First-principles data

At the GGA-PBEsol level, MoMnCrO₆ (molybdenum manganese chromium oxide) [No. 149] (remark: not the ground state) shows a N(E) within ~0.2 eV of EF of 0.525 states/eV per atom, a spin polarization near EF of -48.56 % and a max. atomic spin moment ms of 2.441 μ_B.
According to PET-MAD-S 1.6 (machine-learned potential), CdIn₄P₄Se [No. 160] (remark: without LO-TO splitting) has a highest optical phonon frequency at Γ of 331 1/cm.
At the GGA-PBEsol level, H6InGaN2F6 [Cm] (+2% biaxial strain in the (001) plane, other dimensions held) shows an electron effective mass m* of 0.56 m0.
At the GGA-PBEsol level, TlAlPo₂ [No. 140] shows a formation enthalpy of -0.23 eV per atom.
At the MACE-MPA-0 (machine-learned potential) level, BaTeP₂O₈ [No. 12] shows a frequency of the lowest Γ-point optical mode (negative values denote imaginary frequencies) of -104.3 1/cm.
At the r²SCAN level, Ba₂LaTaO₆ (barium lanthanum tantalum oxide) [No. 148] (-1.5% biaxial strain in the (11-20) plane) (remark: doubtful: the cells may differ in a second way, such as a distortion that only some of them made, so their differences needn't come from the stated change) shows a theoretical bandgap of 4.13 eV.
According to revTPSS, Sr₂RuS₄ (strontium ruthenium sulfide) [No. 139] (at 1 GPa) has a N(E) within ~0.2 eV of EF of 0.667 states/eV per atom.
At the rev-vdW-DF2 level, TiPtS₃Se [No. 6] shows a formation enthalpy of -0.89 eV per atom.
At the HSE06+D3 level, MgIn₂SnO₆ (magnesium indium tin oxide) [No. 164] shows an energy at which optical absorption first reaches 10 per micrometre of 3.865 eV, a reflectivity at 589 nm of 11.24 %, a refractive index at 589 nm of 2.004, an extinction coefficient κ (λ = 589 nm) of 0.084, a refractive index at 193 nm of 1.931 and an extinction coefficient κ (λ = 193 nm) of 0.463.
According to PET-OMAD-S (machine-learned potential), intermetallic SrPbBi₂ [No. 123] (remark: without LO-TO splitting) has a highest optical phonon frequency at Γ of 118 1/cm.
According to GGA-PBEsol, SrPbZnSb₂ (strontium lead zinc antimonide) [No. 36] (on the lattice of SrSnZnSb2) has a N(E) within ~0.2 eV of EF of 0.114 states/eV per atom.
According to GGA-PBEsol, HfTi3C2N2 [R-3m] has a N(E) within ~0.2 eV of EF of 0.324 states/eV per atom, a VRH shear modulus G of 196.8 GPa, a VRH Young's modulus of 476.1 GPa, an elastic tensor component C11 of 529.5 GPa, an elastic tensor component C12 of 141.1 GPa and an elastic tensor component C13 of 151.7 GPa.
At the optB88-vdW level, MgV₂S₄ (magnesium vanadium sulfide) [No. 58] shows a theoretical bandgap of 0.40 eV.
According to r²SCAN, intermetallic MgIr₂Pb₂ [No. 59] has a N(E) within ~0.2 eV of EF of 0.406 states/eV per atom.
At the SevenNet-l3i5 (machine-learned potential) level, CrPt3 [I4/mmm] shows a frequency of the lowest Γ-point optical mode (negative values denote imaginary frequencies) of 76.42 1/cm.
At the PBEsol+DMFT level, LiCa₂RuO₆ (lithium calcium ruthenium oxide) [No. 87] (-0.8% uniaxial strain along [110]) shows a largest persistent d-electron local moment in the paramagnet of 0.531 μ_B, a maximum short-time (τ = 0) d-shell moment of 1.752 μ_B and a mass enhancement m*/m of 1.361.
At the DFT-LDA level, CdHgZnTe₃ (cadmium mercury zinc telluride) [No. 156] shows a volume per atom of 31.2 Å^3/atom.
According to r²SCAN, NbRu5RhAl5 [I-4m2] has a mass per unit volume of 8.460 g cm⁻³, an average nearest-neighbor distance of 2.595 Å, a lattice parameter a of 4.263 Å, a c of 18.06 Å and a ⟨dNN⟩ (Rh site, 14-fold coordination) of 2.766 Å.
According to GGA-PBEsol, intermetallic URh₅Al₂ [No. 139] has a N(E) within ~0.2 eV of EF of 0.755 states/eV per atom.
According to r²SCAN, CuSn₂Sb₃ (copper tin antimonide) [No. 9] has a N(E) within ~0.4 eV of EF of 0.122 states/eV per atom.
At the TASK level, Sn₁₃C (tin carbide) [No. 119] shows a theoretical bandgap of 0.00 eV.
At the GGA-PBEsol level, Sn2Cd2S3Se [Pmm2] (on the lattice of Pb2Cd2S3Se) shows an energy at which optical absorption first reaches 10 per micrometre of 1.589 eV, a reflectivity at 589 nm of 30.06 %, a refractive index at 589 nm of 2.684, an extinction coefficient κ (λ = 589 nm) of 1.333, a refractive index at 193 nm of 1.180 and an extinction coefficient κ (λ = 193 nm) of 1.880.
At the r²SCAN+D3(BJ) level, W₂TaSe₆ (tungsten tantalum selenide) [No. 8] shows a N(E) within ~0.2 eV of EF of 0.359 states/eV per atom.
At the MVS level, Sc4SbTe4 [I4/m] (on the lattice of Sc4AsTe4) shows a N(E) within ~0.2 eV of EF of 0.326 states/eV per atom.